Calculated properties

| Compound | Case | Method | Remark | Maximum displacement magnitude u_max among sheet atoms [Å] | Energy penalty for distortion of the host sheet [eV] | Magnetic moment from the integrated net spin density [μ_B] |
|---|---|---|---|---|---|---|
| one H2 molecule on free-standing pristine monolayer 1H-MoS2 | saddle-point configuration for penetration | r²SCAN+rVV10 | the gas bonds to the opening on its way, and may stay there; the molecule splits and forms again on the way | 0.19 | 1.04 | 2 |
| one B atom on a free-standing trigonal-prismatic (1H) MoS2 monolayer with one upper-plane S atom exchanged for O | saddle-point configuration for penetration | r²SCAN+rVV10 | bonds of the sheet break open | 0.74 | 5.09 | 1 |